Calculated properties

Task: estimate the LDA on r²SCAN+rVV10 geometries result for a vacuum-separated Hf₀.₅Zr₀.₅O₂ (111) slab containing 6 cation planes and constructed from the non-centrosymmetric orthorhombic structure (space group Pca2_1) (polar axis c, Hf and Zr in alternate planes, with 1 × (OH⁻ added on the positive face and H⁺ added on the negative face), doped with 1 Ti for Hf per 45 Å² cell, dopants in the outermost cation layer at the polarization's negative face) (remark: not checked against measurements).
Answer: solution energy relative to rutile TiO₂ and monoclinic HfO₂ 0.113 eV per Ti

Task: estimate the r²SCAN+rVV10 result for a slab model of the tetragonal HfO₂ (101) surface (P42/nmc, free-standing, 6 cation layers) (indexed on a 3.6 × 3.6 × 5.2 Å cell, with 2 H2O taken up on each face, doped with 1 Ti for Hf per 45 Å² cell, dopants in the second cation layer at the face with the lower vacuum level before doping) (remark: not checked against measurements; the doped film is only metastable).
Answer: solution energy relative to rutile TiO₂ and monoclinic HfO₂ -0.015 eV per Ti

Task: estimate the PBEsol on r²SCAN+rVV10 geometries result for a free-standing (010) film of 6 cation layers cut from polar orthorhombic (Pca21) ZrO2 (polar axis c, 2×1 cell, bare, doped with 1 Ti for Zr per 54 Å² cell, dopants in the middle layers) (remark: not checked against measurements).
Answer: solution energy relative to rutile TiO₂ and monoclinic ZrO₂ 0.052 eV per Ti and doping-induced change in vacuum-level offset (absolute value) 0.19 eV

Task: estimate the PBEsol on r²SCAN+rVV10 geometries result for an unsupported ultrathin film of rutile-phase SnO₂ (P42/mnm) consisting of 6 cation planes parallel to (110) (1 Ti_Sn in a bare 2×1 cell of 43 Å², dopants in the first cation layer) (remark: not checked against measurements).
Answer: solution energy (taking up rutile TiO2 and giving off rutile SnO2) -0.198 eV per Ti and Δ(E_vac,near − E_vac,far) on doping (faces near to and far from the dopants) -0.50 eV